First-principles data

Crystal & Symmetry & System & Functional & Remark & Substitutional energy [eV] \\
\hline
SnSi3O8 & Pmmm & Sb substituting for Si (site 1 of 3), 1 in 9 & DFT-PBEsol & doubtful & 6.89 \\
TiTaC2 & R-3m & B substituting for C, 1 in 14 & MACE-MPA-0 (machine-learned potential) & - & 0.61 \\
zirconium titanium selenide (Zr2TiSe6) & C2/m, #12 & Ta_Zr defect, on 1 of 6 sublattice sites & SevenNet-0 (machine-learned potential) & doubtful: it includes the strain energy of another functional's geometry & 1.55 \\
Al2O3 & R-3 & Zn substituting for Al (site 1 of 3), 1 in 16 & revTPSS & doubtful: it includes the strain energy of another functional's geometry & 6.43 \\
ZrNi2 intermetallic & Fd-3m, #227 & Ag_Ni defect, on 1 of 16 sublattice sites & PET-OMat-S (machine-learned potential) & - & 1.39 \\
Al2NP & R3m, #160 & C_P defect, on 1 of 7 sublattice sites & DFT-PBE & - & 0.57 \\
indium gallium magnesium oxide (InGaMgO4) & R3m, #160 & Sn_In defect, on 1 of 4 sublattice sites & r2SCAN+rVV10 & doubtful: it includes the strain energy of another functional's geometry & 1.33 \\
scandium indium oxide (ScIn3O6) & R3, #146 & La_In defect (site 1 of 3), on 1 of 9 sublattice sites & DFT-PBE & - & -4.26 \\
cadmium copper fluoride (CdCuF4) & I4/mcm, #140 & Cr_Cu defect, on 1 of 4 sublattice sites & r2SCAN+rVV10 & doubtful: it includes the strain energy of another functional's geometry & -2.63 \\
HfTa2C3 & I4/mmm & Mo substituting for Hf, 1 in 5 & DFT (LDA) & doubtful: it includes the strain energy of another functional's geometry & 2.06 \\
HfTi3CN3 & R3m, #160 & Bi_Hf defect, on 1 of 4 sublattice sites & DFT-PBEsol & - & 8.14 \\
magnesium aluminum oxide (MgAl2O4) & R3m, #160 & N_O defect (site 2 of 4), on 1 of 16 sublattice sites & DFT (LDA) & doubtful: it includes the strain energy of another functional's geometry & 6.24 \\